Simulation summary

NbTa2 in I4/mmm, no. 139 was studied in GGA-PBEsol, where its elastic constant C13 equals 160.1 GPa, its elastic constant C33 equals 283.4 GPa, its elastic constant C44 equals 56.07 GPa, its Drude plasma energy (mean over directions) equals 8.446 eV, its Drude plasma energy (in the basal plane) equals 8.725 eV and its Drude plasma energy (along c) equals 7.860 eV.
Cd2GaLiSe4 in I-4, no. 82 was studied in GGA-PBEsol, where its elastic constant C13 equals 36.85 GPa, its elastic constant C33 equals 57.58 GPa, its elastic constant C44 equals 21.33 GPa, its Poisson's ratio (Hill average) equals 0.335, its longitudinal speed of sound in a polycrystal equals 3.624 km/s and its transverse speed of sound in a polycrystal equals 1.806 km/s.